Computed values

BaAu2Sn2 [I4/mmm] was studied in DFT (r2SCAN), where its DOS(EF) (with SOC) equals 0.39 per eV per atom.
Within DFT (r2SCAN), Ga3 Ge2 Y3 Zn1 [P-62m, No. 189] is found to have a wavelength at the reflectance minimum of 610 nm and a reflectivity at the dip of 53 %.
B3 Sn1 Ta4 [P63/mmc, No. 194] was studied in DFT (r2SCAN), where its wavelength at the reflectance minimum equals 620 nm and its reflectivity at the dip equals 46 %.
Within r²SCAN+rVV10, I7 La3 Po1 [P3m1, No. 156] is found to have a ⟨V_Bader⟩(La) of 23.5 Å3, a ⟨V_Bader⟩(Po) of 54.8 Å3 and a ⟨V_Bader⟩(I) of 53.9 Å3.
BaAuGa [P-6m2] was studied in DFT (r2SCAN), where its 450 nm reflectance equals 54 %, its 550 nm reflectance equals 57 %, its 633 nm reflectance equals 55 % and its 650 nm reflectance equals 57 %.
Br6 Cs1 Li1 Th1 [P-31c, No. 163] was studied in r²SCAN+rVV10, where its average net Bader charge per Cs atom equals 0.88 e, its average net Bader charge per Li atom equals 0.91 e, its average net Bader charge per Th atom equals 2.47 e and its average net Bader charge per Br atom equals -0.71 e.
ScHfTi [Cmcm] was studied in DFT (r2SCAN), where its Vzz(Sc) equals -3.38 ×10²¹ V/m², its asymmetry parameter η of the Sc EFG tensor equals 0.94, its magnitude of the Sc quadrupole coupling constant equals 18.0 MHz, its highest-frequency Sc NQR line equals 3.49 MHz, its Vzz(Hf) equals -9.90 ×10²¹ V/m² and its asymmetry parameter η of the Hf EFG tensor equals 0.88.
CoNbTe2 [Cmce] was studied in r²SCAN+SOC, where its Co orbital magnetic moment (spin quantization axis along b) equals 0.062 μB, its Nb orbital magnetic moment (spin quantization axis along b) equals -0.005 μB, its orbital magnetic moment of cobalt with spins along c equals 0.050 μB and its orbital magnetic moment of niobium with spins along c equals -0.002 μB.
Ba1 In1 Sn2 Zn1 [I-4m2, No. 119] was studied in DFT (r2SCAN), where its ⟨V_Bader⟩(Ba) equals 29.9 Å3, its ⟨V_Bader⟩(Zn) equals 22.3 Å3, its ⟨V_Bader⟩(In) equals 27.5 Å3 and its ⟨V_Bader⟩(Sn) equals 33.0 Å3.
Within DFT (r2SCAN), Au1 In2 Zr3 [P4/mmm, No. 123] is found to have a Zr 4d orbital occupancy per atom of 3.1, a centroid of the occupied Zr 4d PDOS (EF = 0) of -1.74 eV, an Au 5d orbital occupancy per atom of 9.5, a centroid of the occupied Au 5d PDOS (EF = 0) of -5.20 eV, an In 5s orbital occupancy per atom of 1.1 and a centroid of the occupied In 5s PDOS (EF = 0) of -6.18 eV.
Cu1 Ga3 Sn2 Y3 [P-62m, No. 189] was studied in DFT (r2SCAN), where its DOS(EF) (with SOC) equals 0.35 per eV per atom.
Within r²SCAN+rVV10, Cs1 Li1 Pu1 S3 [P21/m, No. 11] is found to have a magnetization M of 0.67 μ_B/atom.
Experimentally, CaZn2As2 (P-3m1) has a density of 5.06 g/cm³ (CaAl2Si2 type, X-ray density, X-ray diffraction). Within DFT (r2SCAN), CaZn2As2 [P-3m1] is found to have an energy above the ground-state hull of 0.0 meV/atom, an E_coh per atom of 2.96 eV per atom and a density of 5.12 g cm⁻³.
Within r²SCAN+rVV10, Ce1 Cu1 K1 Te4 [P4/nmm, No. 129] is found to have an electronic DOS at the Fermi energy of 0.33 per eV per atom.
Fe2P-type BaI2 was studied in r²SCAN shifted to the HSE06 gap+SOC, where its long-wavelength refractive index equals 2.06, its high-frequency dielectric constant ε∞ equals 4.23, its index of refraction at 589 nm equals 2.13, its long-wavelength birefringence equals 0.027, its birefringence at 589 nm equals 0.031 and its Abbe number (νd) equals 21.
Fe1 Ge2 O7 Pr1 [P21/c, No. 14] was studied in r²SCAN+U shifted to the HSE06 gap, where its long-wavelength refractive index equals 1.90, its high-frequency dielectric constant ε∞ equals 3.61, its index of refraction at 589 nm equals 1.94, its long-wavelength birefringence equals 0.092, its birefringence at 589 nm equals 0.104 and its Abbe number (νd) equals 30.
Within DFT (r2SCAN), Pd1 Pt2 Sb1 [P4/mmm, No. 123] is found to have an interband contribution to ε2 at 0.5 eV of 33, an interband contribution to ε2 at 0.75 eV of 22, an interband contribution to ε2 at 1 eV of 18, an interband contribution to ε2 at 1.25 eV of 12, an interband contribution to ε2 at 1.5 eV of 11 and an interband contribution to ε2 at 2 eV of 34.
Within DFT (r2SCAN), Cu2 Ga1 Hf2 [P4/mbm, No. 127] is found to have a Re εr at 633 nm wavelength of -0.03 and an imaginary part of the relative permittivity at 633 nm of 22.
Within DFT (r2SCAN), Hf1 O1 Zr1 [P21/c, No. 14] is found to have a bare conduction-electron plasma energy Ep of 2.58 eV, an unscreened plasma energy (minimum over polarisation directions) of 2.15 eV, an energy of the lowest-lying plasmon of 14.67 eV, an absorptance averaged over the solar spectrum in the opaque limit of 51 %, a VLT (10 nm film) of 27 % and a spectral extent of optical hyperbolicity of 0.00 eV.
Sc2BiN [P4/nmm] was studied in DFT (r2SCAN), where its interband contribution to ε2 at 3 eV equals 14 and its interband contribution to ε2 at 5 eV equals 8.6.
ordered W0.5Mo0.5 [P4/nmm, No. 129] was studied in DFT (r2SCAN), where its Re εr at 633 nm wavelength equals 2.9 and its imaginary part of the relative permittivity at 633 nm equals 31.
Ge1 Ru2 Zr1 [Fm-3m, No. 225] was studied in DFT (r2SCAN), where its ΔHf equals -0.66 eV per atom.
Eu2PBr [R-3m] was studied in r²SCAN+rVV10, where its Vzz(Br) equals -2.08 ×10²¹ V/m², its asymmetry parameter η of the Br EFG tensor equals 0.00, its magnitude of the Br quadrupole coupling constant equals 15.5 MHz and its highest-frequency Br NQR line equals 7.76 MHz.
YbCo6Ge6 [P6/mmm] was studied in DFT (r2SCAN), where its interband contribution to ε2 at 3 eV equals 15 and its interband contribution to ε2 at 5 eV equals 13.
Within DFT (r2SCAN), Au3 Ba1 Ga1 [P4/nmm, No. 129] is found to have an elastic tensor component C11 of 84.8 GPa, an elastic tensor component C12 of 55.6 GPa, an elastic tensor component C13 of 68.3 GPa, an elastic tensor component C33 of 106 GPa, an elastic tensor component C44 of 27.8 GPa and an elastic tensor component C66 of 41.8 GPa.
Within DFT (r2SCAN), Ba3Rh2Zn4 [C2/m] is found to have an interband contribution to ε2 at 0.5 eV of 54, an interband contribution to ε2 at 0.75 eV of 32, an interband contribution to ε2 at 1 eV of 21, an interband contribution to ε2 at 1.25 eV of 18, an interband contribution to ε2 at 1.5 eV of 19 and an interband contribution to ε2 at 2 eV of 17.
Within r²SCAN+rVV10, C10H18N4O4S3 [P-1, No. 2] is found to have an electron effective mass of 3.80 m₀.
Within r²SCAN+U, O7 P2 Rb1 V1 [P21/c, No. 14] is found to have a dE_g/dP of 2.4 meV/GPa, a theoretical band gap volume deformation potential of -0.14 eV, a theoretical rate of change of the minimum vertical gap with the natural logarithm of volume of -0.13 eV, a fractional change in magnetic moment per fractional change in volume of 0.04 and a bulk modulus of 59.8 GPa.
Within r²SCAN+U, Cr1 K1 O8 S2 [P-3, No. 147] is found to have a Pugh's ratio B/G of 1.08, a longitudinal sound velocity vL of 4.78 km/s, a shear sound velocity of 3.08 km/s, a Debye velocity of 3.38 km/s, a Debye temperature TD of 426 K and a minimal lattice thermal conductivity (k_min) of 1.1 W/m-K.
Br6 In3 Np1 [P21/c, No. 14] was studied in r²SCAN+U, where its shortest Np–Br bond length equals 2.91 Å and its shortest In–Br bond length equals 3.21 Å.
Within r²SCAN+rVV10, As2 Pb3 Se6 [P-3, No. 147] is found to have a Vzz(As) of -15.6 ×10²¹ V/m², an asymmetry parameter η of the As EFG tensor of 0.00, a magnitude of the As quadrupole coupling constant of 117 MHz, a highest-frequency As NQR line of 58.7 MHz, a Vzz(Se) of 32.6 ×10²¹ V/m² and an asymmetry parameter η of the Se EFG tensor of 0.33.
Cd1 Cl5 Na1 Rb2 [Cmc21, No. 36] was studied in r²SCAN+rVV10, where its shortest Na–Cl bond length equals 2.56 Å, its shortest Cd–Cl bond length equals 2.58 Å and its shortest Rb–Cl bond length equals 3.13 Å.